Calculated properties

At the r²SCAN+rVV10 level, the etch step (*C)SiH3 → *CH + SiH2(g) (SiH2 leaving; once the site has reacted with 2 H2) on 4H-SiC(0001) with a single hydrogen atom chemisorbed on each first-layer Si atom (0.98 nm² surface cell) (remark: may include the relief of strain in an etched pit; on the hexagonally stacked one of this polytype's two terraces) shows a length of the newly formed C–H bond in the product of 1.08 angstrom.